First-principles data

Crystal  System  Method  Remark  Minimum Ir–Ir bond length [Å]  Longest Ir-Ir bond distance [Å]  Ir(surface)-Ru(adsorbate) bond distance [Å]
adsorbate-free Ir (111) facet  surface Ir atom (bonded to 9 Ir, and to Ru of the adsorbate; level with the adsorbate-free surface's top heavy atom) beside intact adsorbed RuO4, coverage 0.98 × 10¹⁴ cm⁻²  r2SCAN+rVV10  at best metastable, as a reacted form is lower  2.65  2.87  2.56